Simulation summary

compound & case & functional & remark & enthalpy at 298 K relative to the separated reactants [kJ/mol] \\
\hline
precursor complex in the gas-phase ligand metathesis of Ta(CH₃O)₅ with Zn(C₂H₅)₂ giving Ta(C₂H₅)(CH₃O)₄ and Zn(C₂H₅)(CH₃O) & spin multiplicity 1 & r2SCAN-D4//ωB97X-D3(BJ) & not checked against measurements & -48.2 \\
reactant complex of the gas-phase reaction Ru(C2H5)Cp(CO)2 + Si(OH)3(Si(OH)3) → Ru(Si(OH)3)(C2H5)(CO)2 + Si(OH)3(cyclo[CHCHCHCHCH]) & singlet; second reactant: a molecular model of an oxygen vacancy, which is an Si-Si bond; surface modeled: silica & ωB97M-V//ωB97X-D3(BJ) & not checked against measurements & -33.5 \\
the product complex of the gas-phase abstraction ReF6 + CH3 → ReF5 + CH3F & triplet & PW6B95-D3(BJ)//ωB97X-D3(BJ) (ωB97X-V for some structures) & not checked against measurements; strong spin-orbit coupling is left out & -161.7 \\
reactant complex of the gas-phase oxidative addition Ru(CH3)Cp(CO) + HBr → RuH(CH3)CpBr(CO) & spin multiplicity 1 & r2SCAN-D4//ωB97X-D3(BJ) & not checked against measurements & -57.1 \\
initial complex formed between MoCl₄ and H₂S in the gas phase before the oxidative-addition step that yields MoH(SH)Cl₄ & S = 1 & PBE0-D3(BJ)//ωB97X-D3(BJ) & not checked against measurements & -50.3 \\
reactant complex of the gas-phase abstraction Mo(PhMe)2 + CH3 → Mo(cyclo[C(CH2)CHCHCHCHCH])(PhMe) + CH4 & calculated as a doublet & PW6B95-D3(BJ)//ωB97X-D3(BJ) & not checked against measurements & -6.7 \\
product complex of the gas-phase protolysis Ru(CH3)Cp(CO)2 + HCl → Ru(CH3)Cl(CO)2 + CpH & spin multiplicity 1 & ωB97M-V//ωB97X-D3(BJ) & not checked against measurements & 37.7 \\
the reactant complex of the gas-phase ligand exchange MoCp2Cl2 + BH3 → MoHCp2Cl + BH2Cl & singlet & ωB97M-V//ωB97X-D3(BJ) & not checked against measurements & -80.2 \\
intermediate species in the vapor-phase ligand exchange of GaH(CH₃)₂ with AlH₃ producing GaH₂(CH₃) and AlH₂(CH₃) & singlet state, after bond formation but before bond cleavage & ωB97M-V//ωB97X-D3(BJ) & not checked against measurements & -97.2 \\
reactant complex of the gas-phase silylation Hf(N(CH3)2)4 + SiH2Cl2 → Hf(N(CH3)2)3(SiHCl2) + HN(CH3)2 & spin multiplicity 1 & PW6B95-D3(BJ)//ωB97X-D3(BJ) & not checked against measurements & -60.3 \\
precursor complex in the gas-phase ligand metathesis of VOCl₃ with AlH(CH₃)₂ giving VH(O)Cl₂ and Al(CH₃)₂Cl & spin multiplicity 1 & PW6B95-D3(BJ)//ωB97X-D3(BJ) & not checked against measurements & -85.9 \\
precursor complex in the gas-phase ligand metathesis of InHCl₂ with AlH₃ giving InH₂Cl and AlH₂Cl & spin multiplicity 1 & ωB97M-V//ωB97X-D3(BJ) & not checked against measurements & -73.8 \\
the product complex of the gas-phase ligand exchange NbF5 + SiCl(CH3)3 → NbClF4 + SiF(CH3)3 & singlet & r2SCAN-D4//ωB97X-D3(BJ) & not checked against measurements & -67.0 \\
encounter complex in the gas-phase silyl-transfer reaction between NiCl₂ and Si₂Cl₆ yielding Ni(SiCl₃)Cl and SiCl₄ & S = 1 & ωB97M-V//ωB97X-D3(BJ) & not checked against measurements & -40.0 \\
reactant complex of the gas-phase protolysis Pt(CH3)2(cod) + CH3CH2OH → Pt(CH3CH2O)(CH3)(cod) + CH4 & singlet; cod: 1,5-cyclooctadiene & PW6B95-D3(BJ)//ωB97X-D3(BJ) & not checked against measurements & -27.0 \\
the reactant complex of the gas-phase protolysis RuF5 + CH3CH2OH → Ru(CH3CH2O)F4 + HF & quartet & r2SCAN-D4//ωB97X-D3(BJ) & not checked against measurements & -169.8 \\
complexed product pair [W(OH)F₅···SiF(OSiH₃)₃] from the reaction of WF₆ with Si(OH)(OSiH₃)₃ in the gas phase & singlet; second reactant: a molecular model of a lone silanol; surface modeled: silica & PW6B95-D3(BJ)//ωB97X-D3(BJ) & not checked against measurements & -74.7 \\
post-reactive complex for TiHCl₃ + AlH₃ → TiH₂Cl₂ + AlH₂Cl (ligand exchange, gas phase) & spin multiplicity 1 & PBE0-D3(BJ)//ωB97X-D3(BJ) & not checked against measurements & -122.0 \\
the product complex of the gas-phase ligand exchange W(CH3)2F4 + Al(CH3)3 → W(CH3)3F3 + Al(CH3)2F & singlet & r2SCAN-D4//ωB97X-D3(BJ) & not checked against measurements & -160.5 \\
reactant complex of the gas-phase abstraction Rh(Me-amd)(CO)2 + F → Rh(CH3NC(CH3)NCH2)(CO)2 + HF & doublet; Me-amd: N,N'-dimethylacetamidinate & r2SCAN-D4//ωB97X-D3(BJ) & not checked against measurements & -258.4 \\
post-reactive complex for TaH(CH₃O)₄ + SiH₄ → TaH₂(CH₃O)₃ + SiH₃OCH₃ (ligand exchange, gas phase) & spin multiplicity 1 & PBE0-D3(BJ)//ωB97X-D3(BJ) & not checked against measurements & 11.6 \\
the reactant complex of the gas-phase abstraction Cu(P(CH3)3)(acac) + H → Cu(P(CH2)(CH3)2)(acac) + H2 & doublet; acac: acetylacetonate & r2SCAN-D4//ωB97X-D3(BJ) & not checked against measurements & -114.2 \\
an intermediate of the gas-phase ligand exchange Rh(CH2CHCH2)(CO)2 + SiCl(CH3)3 → RhCl(CO)2 + Si(CH2CHCH2)(CH3)3 & singlet, whose only reacting bonds are the old Rh-C and the new Rh-Cl & ωB97M-V//ωB97X-D3(BJ) & not checked against measurements & 50.2 \\
precursor complex in the gas-phase ligand metathesis of GaH₂(CH₃) with BH₃ giving GaH₃ and BH₂CH₃ & spin multiplicity 1 & r2SCAN-D4//ωB97X-D3(BJ) & not checked against measurements & -161.6 \\
reactant complex of the gas-phase silylation Cu(iPr-amd) + Si2Cl6 → Cu(SiCl3) + SiCl3N(C(CH3)(NCH(CH3)2))(CH(CH3)2) & singlet; iPr-amd: N,N'-diisopropylacetamidinate & PW6B95-D3(BJ)//ωB97X-D3(BJ) & not checked against measurements & -145.9 \\
pre-reaction complex of the gas-phase protolysis ReCl₅ + HN(CH₃)₂ → Re(N(CH₃)₂)Cl₄ + HCl & S = 1 & PW6B95-D3(BJ)//ωB97X-D3(BJ) (ωB97X-V for some structures) & not checked against measurements; strong spin-orbit coupling is left out & -123.8 \\
precursor complex in the gas-phase ligand metathesis of Ga(C₂H₅)₃ with SiCl(CH₃)₃ giving Ga(C₂H₅)₂Cl and Si(CH₂CH₃)(CH₃)₃ & spin multiplicity 1 & PBE0-D3(BJ)//ωB97X-D3(BJ) & not checked against measurements & -29.6 \\
post-reactive complex for HfF₄ + SiCl(CH₃)₃ → HfClF₃ + SiF(CH₃)₃ (ligand exchange, gas phase) & spin multiplicity 1 & PW6B95-D3(BJ)//ωB97X-D3(BJ) & not checked against measurements & -80.3 \\
reactant complex of the gas-phase ligand exchange Ni(acac)2 + Al(CH3)2Cl → Ni(acac)Cl + Al(acac)(CH3)2 & triplet; acac: acetylacetonate & ωB97M-V//ωB97X-D3(BJ) & not checked against measurements; a ground state's spin is unsure & -131.1 \\
intermediate of the gas-phase oxidative addition Ir(acac) + CH4 → IrH(acac)(CH3) & singlet, with both the old and the new bonds; acac: acetylacetonate & ωB97M-V//ωB97X-D3(BJ) & not checked against measurements & -76.6 \\
the reactant complex of the gas-phase ligand exchange AlH(C2H5)2 + AlH3 → AlH2(C2H5) + AlH2(C2H5) & singlet & PBE0-D3(BJ)//ωB97X-D3(BJ) & not checked against measurements & -156.8 \\
the reactant complex of the gas-phase oxidative addition Rh(hfac)(CO) + HI → RhH(hfac)I(CO) & singlet; hfac: hexafluoroacetylacetonate & ωB97M-V//ωB97X-D3(BJ) & not checked against measurements & -98.3 \\